Calculations on Ta_Ga in ZnInGaO₄ (indium gallium zinc oxide) (R3m) (ordered host, 1×10²⁰ defects per cm³ in charge state +2, excluding free-carrier scattering) with r2SCAN + T-matrix and Boltzmann transport (remark: this method missed its lab check on dopants that give free carriers; the real, disordered material conducts heat much less well) yield a mean phonon-defect scattering rate from the mass change alone (0.5 THz) of 0.015 ns⁻¹, a mean phonon-defect scattering rate from the mass change alone (1 THz) of 0.26 ns⁻¹, a mean phonon-defect scattering rate from the mass change alone (1.5 THz) of 1.7 ns⁻¹, a mean phonon-defect scattering rate from the mass change alone (2 THz) of 6.7 ns⁻¹, a mean phonon-defect scattering rate from the mass change alone (3 THz) of 15 ns⁻¹ and a mean phonon-defect scattering rate from the mass change alone (4 THz) of 45 ns⁻¹. Calculations on W_B in zinc-blende boron phosphide (F4̄3m) (1×10²⁰ cm⁻³ of defects in the -1 charge state, neglecting phonon-carrier scattering) with r2SCAN + T-matrix and Boltzmann transport (remark: this method missed its lab check on dopants that give free carriers) yield a mean phonon-defect scattering rate from the mass change alone (1.5 THz) of 1.5 ns⁻¹, a mean phonon-defect scattering rate from the mass change alone (2 THz) of 6.7 ns⁻¹, a mean phonon-defect scattering rate from the mass change alone (3 THz) of 150 ns⁻¹, a mean phonon-defect scattering rate from the mass change alone (4 THz) of 660 ns⁻¹, a mean phonon-defect scattering rate from the mass change alone (6 THz) of 78 ns⁻¹ and a mean phonon-defect scattering rate from the mass change alone (8 THz) of 69 ns⁻¹. Calculations on H_As in B3 aluminum arsenide (charge state 0, off-center H resembling a vacancy-interstitial pair, defect density 1e20 cm⁻³) with r2SCAN + T-matrix and Boltzmann transport (remark: this method missed its lab check) yield a mean phonon-defect scattering rate from the mass change alone (0.5 THz) of 0.015 ns⁻¹, a mean phonon-defect scattering rate from the mass change alone (1 THz) of 0.23 ns⁻¹, a mean phonon-defect scattering rate from the mass change alone (1.5 THz) of 1.2 ns⁻¹, a mean phonon-defect scattering rate from the mass change alone (2 THz) of 3.7 ns⁻¹, a mean phonon-defect scattering rate from the mass change alone (3 THz) of 23 ns⁻¹ and a mean phonon-defect scattering rate from the mass change alone (4 THz) of 70 ns⁻¹. Calculations on Sc_C in 4H-silicon carbide (4H crystal, +1 charged defects at 1E20 cm^-3, Sc relaxes away from the C h-site, interstitial-like with an adjacent vacancy, no scattering by free electrons or holes) with PBEsol (partly with r2SCAN force constants) + T-matrix and Boltzmann transport (remark: the same calculation in r2SCAN missed its lab check on dopants that give free carriers; from a small supercell, whose images affect the defect strongly) yield a mean phonon-defect scattering rate from the mass change alone (2 THz) of 0.12 ns⁻¹, a mean phonon-defect scattering rate from the mass change alone (3 THz) of 0.70 ns⁻¹, a mean phonon-defect scattering rate from the mass change alone (4 THz) of 2.7 ns⁻¹, a mean phonon-defect scattering rate from the mass change alone (6 THz) of 30 ns⁻¹, a mean phonon-defect scattering rate from the mass change alone (8 THz) of 80 ns⁻¹ and a mean phonon-defect scattering rate from the mass change alone (12 THz) of 36 ns⁻¹. With PBEsol (partly with r2SCAN force constants) + T-matrix and Boltzmann transport, we obtain for Fe on Mg's site in MgO (Fm-3m) (charge +1, 5 unpaired electrons, no free-carrier scattering, 1e20 defects/cm³) (remark: the same calculation in r2SCAN missed its lab check on dopants that give free carriers; leaves out scattering by the defect's spin or reorientation) a mean phonon-defect scattering rate from the mass change alone (2 THz) of 0.20 ns⁻¹, a mean phonon-defect scattering rate from the mass change alone (3 THz) of 1.4 ns⁻¹, a mean phonon-defect scattering rate from the mass change alone (4 THz) of 7.0 ns⁻¹, a mean phonon-defect scattering rate from the mass change alone (6 THz) of 130 ns⁻¹, a mean phonon-defect scattering rate from the mass change alone (8 THz) of 36 ns⁻¹ and a mean phonon-defect scattering rate from the mass change alone (12 THz) of 17 ns⁻¹. Calculations on Ti_Hf in m-hafnium dioxide (electrically neutral, 1x10^20 defects/cc) with HSE06 (partly with r2SCAN force constants) + T-matrix and Boltzmann transport (remark: the same calculation in r2SCAN missed its lab check; the host's anharmonic force constants fit less well than usual) yield a mean phonon-defect scattering rate from the mass change alone (1.5 THz) of 0.55 ns⁻¹, a mean phonon-defect scattering rate from the mass change alone (2 THz) of 1.7 ns⁻¹, a mean phonon-defect scattering rate from the mass change alone (3 THz) of 11 ns⁻¹, a mean phonon-defect scattering rate from the mass change alone (4 THz) of 34 ns⁻¹, a mean phonon-defect scattering rate from the mass change alone (6 THz) of 48 ns⁻¹ and a mean phonon-defect scattering rate from the mass change alone (8 THz) of 26 ns⁻¹. With HSE06 (partly with r2SCAN force constants) + T-matrix and Boltzmann transport, we obtain for Si on N's site in BN (F-43m) (charge +2, 3 unpaired electrons, no free-carrier scattering, 1e20 defects/cm³) (remark: the same calculation in r2SCAN missed its lab check on dopants that give free carriers; leaves out scattering by the defect's spin or reorientation; from a small supercell, whose images affect the defect strongly) a mean phonon-defect scattering rate from the mass change alone (3 THz) of 0.028 ns⁻¹, a mean phonon-defect scattering rate from the mass change alone (4 THz) of 0.093 ns⁻¹, a mean phonon-defect scattering rate from the mass change alone (6 THz) of 0.56 ns⁻¹, a mean phonon-defect scattering rate from the mass change alone (8 THz) of 2.3 ns⁻¹, a mean phonon-defect scattering rate from the mass change alone (12 THz) of 26 ns⁻¹ and a mean phonon-defect scattering rate from the mass change alone (16 THz) of 63 ns⁻¹. With r2SCAN + T-matrix and Boltzmann transport, we obtain for Hf_Al in sapphire (aluminium oxide) (1×10²⁰ cm⁻³ of defects in the +1 charge state, neglecting phonon-carrier scattering) (remark: this method missed its lab check on dopants that give free carriers) a mean phonon-defect scattering rate from the mass change alone (2 THz) of 3.8 ns⁻¹, a mean phonon-defect scattering rate from the mass change alone (3 THz) of 57 ns⁻¹, a mean phonon-defect scattering rate from the mass change alone (4 THz) of 550 ns⁻¹, a mean phonon-defect scattering rate from the mass change alone (6 THz) of 90 ns⁻¹, a mean phonon-defect scattering rate from the mass change alone (8 THz) of 71 ns⁻¹ and a mean phonon-defect scattering rate from the mass change alone (12 THz) of 43 ns⁻¹. With PBEsol (partly with r2SCAN force constants) + T-matrix and Boltzmann transport, we obtain for Cd_Ga in wurtzite gallium(III) nitride (P6₃mc) (1×10²⁰ cm⁻³ of defects in the -1 charge state, neglecting phonon-carrier scattering) (remark: the same calculation in r2SCAN missed its lab check on dopants that give free carriers) a mean phonon-defect scattering rate from the mass change alone (1 THz) of 0.019 ns⁻¹, a mean phonon-defect scattering rate from the mass change alone (1.5 THz) of 0.11 ns⁻¹, a mean phonon-defect scattering rate from the mass change alone (2 THz) of 0.41 ns⁻¹, a mean phonon-defect scattering rate from the mass change alone (3 THz) of 3.9 ns⁻¹, a mean phonon-defect scattering rate from the mass change alone (4 THz) of 31 ns⁻¹ and a mean phonon-defect scattering rate from the mass change alone (6 THz) of 17 ns⁻¹. With r2SCAN + T-matrix and Boltzmann transport, we obtain for O_Ge in zinc-blende Ge₀.₅Si₀.₅ (ordered model, charge state 0, off-center O after relaxation, akin to a vacancy–interstitial complex, defect density 1e20 cm^-3) (remark: this method missed its lab check; the real, disordered material conducts heat much less well) a mean phonon-defect scattering rate from the mass change alone (0.5 THz) of 0.0058 ns⁻¹, a mean phonon-defect scattering rate from the mass change alone (1 THz) of 0.092 ns⁻¹, a mean phonon-defect scattering rate from the mass change alone (1.5 THz) of 0.47 ns⁻¹, a mean phonon-defect scattering rate from the mass change alone (2 THz) of 1.6 ns⁻¹, a mean phonon-defect scattering rate from the mass change alone (3 THz) of 13 ns⁻¹ and a mean phonon-defect scattering rate from the mass change alone (4 THz) of 54 ns⁻¹. Calculations on Cr_Ga in beta-gallia (C2/m) (defect density 1e20 cm⁻³, oct. Ga site, charge state 0, 2S = 3) with r2SCAN + T-matrix and Boltzmann transport (remark: this method missed its lab check; leaves out scattering by the defect's spin or reorientation) yield a mean phonon-defect scattering rate from the mass change alone (1.5 THz) of 0.027 ns⁻¹, a mean phonon-defect scattering rate from the mass change alone (2 THz) of 0.098 ns⁻¹, a mean phonon-defect scattering rate from the mass change alone (3 THz) of 0.47 ns⁻¹, a mean phonon-defect scattering rate from the mass change alone (4 THz) of 3.6 ns⁻¹ and a mean phonon-defect scattering rate from the mass change alone (6 THz) of 7.8 ns⁻¹. Calculations on Sr_C in C (carbon) (Fd3̄m) (q = -1, 1 unpaired spin, defect density 1e20 cm⁻³, without phonon-carrier scattering) with r2SCAN + T-matrix and Boltzmann transport (remark: this method missed its lab check on dopants that give free carriers; leaves out scattering by the defect's spin or reorientation; its structure depends on the supercell's size) yield a mean phonon-defect scattering rate from the mass change alone (4 THz) of 2.5 ns⁻¹, a mean phonon-defect scattering rate from the mass change alone (6 THz) of 27 ns⁻¹, a mean phonon-defect scattering rate from the mass change alone (8 THz) of 380 ns⁻¹, a mean phonon-defect scattering rate from the mass change alone (12 THz) of 160 ns⁻¹, a mean phonon-defect scattering rate from the mass change alone (16 THz) of 67 ns⁻¹ and a mean phonon-defect scattering rate from the mass change alone (24 THz) of 76 ns⁻¹.